Compound & Space group & Case & Method & Remark & Result \\
\hline
rhombohedral BaTiO3 & R3m & As on Ti's site & r2SCAN with HSE06 band edges & this method missed its lab check on levels & zero-phonon line (ZPL) for hole capture at q = -1 2.26 eV; relaxation energy E_rel (hole capture, initial charge -1) 0.88 eV; ⟨ħω⟩ (h⁺ capture, initial q = -1) 75 meV; lower bound on the Huang–Rhys factor S for hole capture in charge state -1 11.7; classical nonradiative hole-trapping barrier (defect charge -1 before capture) 0.54 eV; spectral width of the emission at T = 300 K (h⁺ capture, initial q = -1) 0.64 eV \\
boron arsenide (BAs) & F4̄3m & (111) ISF, under 3% compressive strain along the plane's normal, counting the work against that constant stress & PBEsol on r2SCAN geometries & not checked against measurements & fault energy per unit area 86.2 mJ/m² \\
diffusion of the Al self-interstitial along the Σ3 (112)[1-10] symmetric tilt grain boundary in L12 Al3Sc & - & - & RPBE & not checked against measurements & defect segregation energy, E_seg, from the Al₃Sc bulk to the boundary (negative for attraction) -1.92 eV \\
TiN(111), with a full layer of O in the places of the next N, and H on one O in three & - & reaction O-H* + Hf(NO3)4 → O-Hf(NO3)3* + HNO3, 0.93 nm² cell & r2SCAN+rVV10 & - & ZPE contribution to the energy of the transition state measured from the separated reactants 0.00 eV \\
reaction Co(tmeda)Cl2* → Co(CH3N(CH2)CH2CH2N(CH3)CH3)Cl2* + H* on Si-terminated CoSi2(111) & - & tmeda: tetramethylethylenediamine & harmonic transition-state theory on RPBE//rev-vdW-DF2 & - & log₁₀ of the forward rate constant kf (s⁻¹) at 200 °C 1.2; log₁₀ of the forward rate constant kf (s⁻¹) at 300 °C 3.2; log₁₀ of the forward rate constant kf (s⁻¹) at 400 °C 4.6; log10(k_rev/s⁻¹) at 300 °C, per site at unit coverages 7.7; log10 of the reactive uptake coefficient per gas-surface collision at T = 300 °C -12.2 \\
Q³ α-cristobalite SiO₂(101) surface (4.9 SiOH nm⁻²) & - & band of the torsion of OH bonded to Si (one mode per cell) at the reacting site after the step O-HfCl3* + NH3 → O-HfCl2(NH2)* + HCl (earlier: HfCl4 binds at O-H and loses Cl as HCl), 1.6 nm² cell & rev-vdW-DF2 & such values missed their lab check in r2SCAN+rVV10; the product may have lower forms & harmonic vibrational frequency 873 cm^-1 \\
Ru(0001), with a quarter layer of O in hcp hollows (2×2) & - & reaction RuCp2 → Ru(C5H5)* + C5H5* (dissociative adsorption), 1.01 nm² cell & rev-vdW-DF2//r2SCAN+rVV10 & not checked against measurements & adsorption energy before reaction (negative if bound) -0.87 eV; reaction energy ΔE, separated reactants → product -0.71 eV; energy of the product at the best site found, relative to the separated reactants -1.95 eV \\
the reaction Mo(PhMe)2(g) + 3 H2(g) → Mo(s) + PhMe(g) + 7/2 C2H4(g) & - & - & ωB97M(2) with measured sublimation enthalpies & the same calculation in ωB97M-V missed its lab check & enthalpy of reaction at 298 K 0.30 eV \\
4H-silicon carbide & - & substitutional Cu impurity at the Si site (Cu_{Si}), on the hexagonal site of Si, net spin 2 μB at charge -1 and 1 μB at charge -2 & HISS & - & total mass-weighted distortion ΔQ (-1/-2) 0.78 amu^½ Å; maximum displacement of any atom between the q = -1 and q = -2 geometries 0.06 Å \\
polar orthorhombic (Pca21) ZrO2 with Sc on 3.12% of the cation sites and F on 1.56% of the anion sites & - & stress-free, one quasi-random Zr31ScO63F cell, uniform polarization reversal with oxygen crossing the cation planes, through Pbcm & LDA & the same calculation in r2SCAN+rVV10 missed its lab check; real films switch at far lower fields & intrinsic coercive field for forward switching, from the steepest slope of the energy path 14.2 MV/cm; intrinsic switching field from the maximum slope of the energy path, backward 14.2 MV/cm \\
m-hafnium oxide & - & Al–F complex (Al_{Hf}–Fᵢ), charge -2, on the O site with 3 Hf at 2.04 to 2.14 Å & r2SCAN & such values missed their lab check & initial-state chemical shift of the oxygen 1s binding energy for one atom 1.6 Å from the centre of the defect, referenced to the perfect lattice -1.28 eV; initial-state chemical shift of the oxygen 1s binding energy for one atom 2.0 Å from the centre of the defect, referenced to the perfect lattice -0.51 eV; initial-state chemical shift of the oxygen 1s binding energy for one atom 2.1 Å from the centre of the defect, referenced to the perfect lattice -0.37 eV; initial-state chemical shift of the oxygen 1s binding energy for one atom 2.6 Å from the centre of the defect, referenced to the perfect lattice -0.67 eV; initial-state chemical shift of the oxygen 1s binding energy for one atom 2.9 Å from the centre of the defect, referenced to the perfect lattice -0.85 eV; initial-state chemical shift of the oxygen 1s binding energy for one atom 3.1 Å from the centre of the defect, referenced to the perfect lattice -0.62 eV \\
InGaZnO₄ (amorphous, low density, 5.24 g/cm³) & - & Zn atom (neighbours O at 1.99, 2.03, 2.08 and 2.09 Å; H at 1.83 Å; nearest metal Zn at 2.93 Å; 1.83 Å from the defect) at interstitial H (charge -1; as H on metal; nearest metals Zn at 1.8 Å, In at 1.9 Å, Zn at 2.7 Å, Ga at 2.7 Å and In at 2.8 Å) & r2SCAN & such values missed their lab check; a learned potential made the glass; usually not the lowest form at this charge; includes a lasting rearrangement of the glass & C_Q(⁶⁷Zn) 14.2 MHz; electric field gradient asymmetry parameter 0.52 \\
HCl adsorbed at the bare (001) face of monoclinic ZrO₂ & - & coverage 0.93 per nm², reacted: split into Cl (on Zr) and H (on O), 1 Cl-H bond opened & HSE06-D3//r2SCAN+rVV10 & not checked against measurements; the surface is metastable, as it has a lower form & reactive adsorption energy from the gas (negative if exothermic) -3.09 eV \\
beta-Si3N4 & P63/m & Nb on Si's site, charge +1, no free-carrier scattering, averaged over directions & HSE06 (partly with r2SCAN force constants) + T-matrix and Boltzmann transport & the same calculation in r2SCAN missed its lab check on dopants that give free carriers; the defect's scattering is probably a little low; may not be converged in the phonon mesh; rough, as it's largely extrapolated to long waves; this method makes the pure crystal's conductivity far too high & lattice part of the thermal conductivity at 300 K with 1 × 10²¹ defects per cm³ 27.0 W/(m·K) \\
silver (Ag) & Fm3̄m & exchange of a solute Nb atom with a neighboring Ag vacancy, 2.9 Å jump with fractional vector 0, 0.5, 0.5 & PBEsol + a wind-force scattering model & the same calculation in r2SCAN missed its lab check; not relaxed in its magnetic state & wind effective valence times resistivity, K, with the current parallel to the atomic jump (negative sign for a wind force along the electron flow) -954 μΩ-cm \\
tantalum carbide (TaC) & Fm3̄m & Ru impurity, rich limits set by the pure elements or spontaneous vacancies, ignoring other compounds & PBEsol on r2SCAN geometries & the same calculation in r2SCAN missed its lab check & equilibrium activation energy for diffusion by the Ta vacancy mechanism, relative to its most stable site (Ta-rich limit) 7.96 eV; equilibrium activation energy for diffusion by the C vacancy mechanism, relative to its most stable site (Ta-rich limit) 5.39 eV; equilibrium activation energy for diffusion by the Ta vacancy mechanism, relative to its most stable site (C-rich limit) 7.53 eV; equilibrium activation energy for diffusion by the C vacancy mechanism, relative to its most stable site (C-rich limit) 6.68 eV \\
bcc lithium & - & - & r2SCAN & not checked against measurements & ρ₀λ product (constant mean free path approximation) 9.66 ×10⁻¹⁶ Ω m² \\
the aqueous equilibrium [Y(HO2)(H2O)6]²⁺ + HO2⁻ ⇌ [Y(HO2)2(H2O)5]⁺ + H2O & - & ligand, in any protonation state: peroxide & PBE0-D3(BJ)/SMD//B3LYP-D4 with no outer waters & the same calculation in ωB97M-V/SMD missed its lab check; the method's mean absolute error on like measurements is 8.8 log units & log10 of the stability constant at 25 °C 9.3 \\
the gas-phase abstraction ScBr3 + H → ScBr2 + HBr & - & - & transition-state theory with Eckart tunneling on r2SCAN-D4//ωB97X-D3(BJ) & not checked against measurements; in ωB97M-V at 300 °C it's limited by the products' separation, so only an upper bound; overstated, as the saddle lies below the reactants & log10 of the high-pressure-limit rate constant (cm³ molecule⁻¹ s⁻¹) at 100 °C -20.1; log10 of the high-pressure-limit rate constant (cm³ molecule⁻¹ s⁻¹) at 200 °C -17.5; log10 of the high-pressure-limit rate constant (cm³ molecule⁻¹ s⁻¹) at 300 °C -15.7; log10 of the high-pressure-limit rate constant (cm³ molecule⁻¹ s⁻¹) at 400 °C -14.5 \\
Ge (Fd-3m) with C on 1.56% of the Ge sites (6.8×10²⁰ cm⁻³) & - & periodic array of neutral dopants, at the undoped r2SCAN lattice, no spin-orbit coupling, conduction band edge taken at L & r2SCAN & not checked against measurements; the doped cell is a semimetal & doped-to-undoped conduction band velocity ratio at the filling level for one electron per dopant, corrected for supercell band folding 0.89; spectral weight of the unfolded conduction band at the level corresponding to one electron per dopant 73 %; C character of the CB (at EF for 1 e⁻ per dopant) 5.8 %; replaced-atom character of the undoped conduction band at the energy corresponding to a filling of one electron per dopant 1.6 % \\
the fourth intermediate in the aqueous cleavage of the Si-N bond of Si(NH2)2-NH in the ring Si(NH2)2NH(SiH2NH)2 (a cluster model of silicon nitride) by water (helped by H3PO4) & - & 3 further explicit waters, etchant at 1 mol/L, associative path; at this point: adduct & ωB97M-V/SMD//B3LYP-D4 & - & Wiberg bond index of the Si–N bond to the leaving group 0.46; intrinsic atomic orbital (IAO) charge on the Si center 1.73 e; leaving N atom charge (IAO) -0.96 e; new-bond Si–O Wiberg index 0.72 \\
the reaction Cu(hfac)* + O* → Cu(CF3C(O)CC(CF3)O)* + OH* on Cu(111) & - & hfac: hexafluoroacetylacetonate & rev-vdW-DF2 & this method puts whole depositions too far uphill & ΔE_rxn (species adsorbed separately) 0.27 eV \\
wurtzite AlN co-doped with Be (8.33% of cation sites) and Ge (8.33% of cation sites) & - & stress-free, one quasi-random Al40Be4Ge4N48 cell & HSE06 & the same calculation in r2SCAN+rVV10 missed its lab check & square of the thickness-mode electromechanical coupling factor kt 5.9 % \\
gaseous SnH(NH3) & - & name: amminehydridotin & ωB97M-V//ωB97X-D3(BJ) & not checked against measurements & AEA (anion consists of loosely bound fragments) 0.67 eV \\
Si substituting for B in free-standing single-layer h-BN & - & - & r2SCAN+rVV10 & the conduction band edge is a weakly bound state; such values missed their lab check & Ec − ε(+1/0) 4.15 eV; Ec − ε(0/-1) 1.30 eV \\
3C-SiC:Ga (F-43m, [Ga] = 1.8×10²¹ cm⁻³, 3.7% of C sites) & - & periodic array of neutral dopants, at the undoped r2SCAN lattice, no spin-orbit coupling & HSE06 on r2SCAN geometries & not checked against measurements; the valence band edge is ill-defined & calculated mean energy of the lowest minority-spin impurity band in the gap (above the valence band edge) 0.63 eV; calculated bottom of the lowest minority-spin impurity band in the gap (above the valence band edge) 0.39 eV; calculated top of the lowest minority-spin impurity band in the gap (above the valence band edge) 2.02 eV; occupation of the lowest in-gap minority-spin impurity band 88 %; share on Ga of the lowest minority-spin impurity band in the gap 36 %; proportion of the lowest in-gap impurity band localised on the neighbours of Ga (minority spin) 31 % \\
WCl₄(C₂H₄)⁺ + Cl dissociation pathway of isolated WCl₅(C₂H₄)⁺ & - & - & ωB97M-V//ωB97X-D3(BJ) & not checked against measurements; far from the other functionals & ΔE of dissociation at 0 K 1.96 eV \\
the gas-phase dissociative ionization e⁻ + CH2=CHCN → CH2CCN⁺ + H + 2 e⁻ & - & parent molecule: acrylonitrile & ωB97M-V//ωB97X-D3(BJ) & - & thermochemical threshold at 0 K 13.68 eV \\
monoclinic (P21/c) HfO2 with In on 12.5% of the cation sites and Nb on 12.5% of the cation sites & - & stress-free, one quasi-random Hf24In4Nb4O64 cell & r2SCAN & not checked against measurements & shortest pseudocubic lattice parameter 5.110 Å; median of the three pseudocubic lattice parameters 5.172 Å; largest pseudocubic lattice parameter 5.302 Å \\
La₂Zn₃Ge₆ & Cmcm & r2SCAN structure, axes c < a < b & LAK & - & specific Sharvin conductance, (111) plane 0.183 ×10¹⁵ S/m² \\
Al(C₂H₅)F adsorbed on the Al/Co-terminated CoAl(110) surface & - & - & rev-vdW-DF2 & this method missed its lab check & E_form using solid Al and CH₄, HF and H₂ gases as references -1.61 eV \\
gas-phase dissociation SeMe(SH) → SeMe + SH & - & - & B2GP-PLYP-D3(BJ)//ωB97X-D3(BJ) & not checked against measurements & ΔE_diss(0 K) 2.33 eV \\